First-principles data

DFT (LDA) predicts that L12 Pt3Ag (Pm-3m, #221) has an average DOS within approximately ±0.4 eV of the Fermi level of 0.915 states/eV per atom.

HSE06+D3(BJ) predicts that a tin substitutional on hafnium (Sn_Hf) (10-fold site) in Hf3Te2 (I4/mmm, #139) (1/15 substitution) has an average DOS within approximately ±0.4 eV of the Fermi level of 0.340 states/eV per atom.

DFT-r2SCAN gives a platinum substitutional on rhodium (Pt_Rh) in CaRh4P3 (P4/mmm, #123) (1/16 substitution) a unit-cell parameter a of 3.966 angstrom, a c-axis length of 7.634 angstrom, a mean dopant–neighbour distance over the 4 closest atoms of 2.454 angstrom and a volume change per atom of 0.336 %.

DFT-PBEsol gives the (001) surface plane of tin sesquiselenide (Sn2Se3) (Pnma, #62) (film 14.3 angstroms in thickness) an ionization potential (IP) of 4.95 eV.

PET-MAD-S 1.6 (machine-learned potential) predicts that In2TeSe (R-3m, #166) (remark: without LO-TO splitting) has a highest phonon wavenumber at q = 0 (without LO–TO splitting) of 128 cm^-1.

DFT-PBEsol predicts that Nb4W3Mo4 (C2/m) has an average DOS within approximately ±0.4 eV of the Fermi level of 0.532 states/eV per atom, a polycrystalline shear modulus in the Voigt-Reuss-Hill approximation of 106.6 GPa, a Young's modulus (Voigt–Reuss–Hill average) of 280.7 GPa, a Poisson's ratio (Voigt–Reuss–Hill average) of 0.317, a longitudinal sound speed in the polycrystalline material of 5.700 km/s and an aggregate shear-wave velocity V_S of 2.950 km/s.

DFT-HSE06 predicts that NbCo4Ag (F-43m) (remark: doubtful: it includes the strain energy of another functional's geometry) has a ΔH_f of 0.09 eV per atom.

DFT-HSE06 gives a neutral vacancy on the zirconium sublattice (V_Zr) in Hf3ZrO8 (Pm, #6) (48-site supercell) a calculated maximum gap around the Fermi energy of 2.624 eV, a calculated E_LUMO − E_HOMO of 0.176 eV, a total spin magnetic moment of the cell of 4 Bohr magnetons and a largest local spin magnetic moment μ_spin of 0.889 Bohr magnetons.